{"formula": "PdNiSi2", "sg": "Pmn21", "xc": "DFT (PBE)", "remark": "doubtful: it includes the strain energy of another functional's geometry", "enthalpy of formation [eV atom⁻¹]": -0.47}
{"formula": "ordered Si0.125Ge0.875", "sg": "R3", "xc": "LAK", "remark": "doubtful: it includes the strain energy of another functional's geometry", "enthalpy of formation [eV atom⁻¹]": 0.28}
{"formula": "Sn3ZnO4", "sg": "Pmm2", "xc": "PBE+D3(BJ)", "enthalpy of formation [eV atom⁻¹]": -1.26}
{"formula": "Nb2Cr2CN", "sg": "P4mm", "xc": "DFT (PBE)", "remark": "doubtful: it includes the strain energy of another functional's geometry", "enthalpy of formation [eV atom⁻¹]": -0.53}